Computed values

crystal	symmetry	system	theory	remark	result
Na2VO3	No. 12	-	DFT (r2SCAN)	the magnetic order is undecided	magnetic moment 0.17 μB per atom
D022 niobium trialuminide	-	-	DFT (r2SCAN)	-	formation energy -0.48 eV per atom
Zn2ScSbO6	R3	neutral O vacancy	DFT (r2SCAN)	-	change of the net moment by a vacancy 0.00 μB
Au	Fm-3m	(100) surface, slab: large	DFT (r2SCAN)	-	adsorption energy of H by r2SCAN 0.08 eV; adsorption energy of Cl by r2SCAN -0.46 eV; adsorption energy of H less that of Cl by r2SCAN 0.54 eV